Calculated properties

Task: estimate the r²SCAN result for a (1 0 3) slab of yttrium palladium silicide YPd$_2$Si$_2$ (No. 139).
Answer: surface energy 1.37 J/m2

Task: estimate the r2SCAN+rVV10 result for a (2 1 0) slab of rutile germania.
Answer: surface energy 1.70 J/m2